CoCuGa3(11-20) slab in #156, spin polarization neglected by r²SCAN → specific surface energy 1.32 J/m2
GdNbSiN4 in Cc by r²SCAN → calculated direct band gap 2.58 eV